Computed values

DFT-PBE gives CoCu (Pm-3m) a total magnetic moment per atom of 0.73 Bohr magnetons per atom.
DFT-r2SCAN predicts that hexagonal Gd2O3 (-4.5% uniaxial strain along [1-100], other dimensions held) has a total magnetic moment per atom of 2.80 Bohr magnetons per atom.
PBE+U predicts that Na2ScFeF7 (Imma) has a total magnetic moment per atom of 0.00 Bohr magnetons per atom.
WC gives TaCo (Pm-3m) a total magnetic moment per atom of 0.00 Bohr magnetons per atom.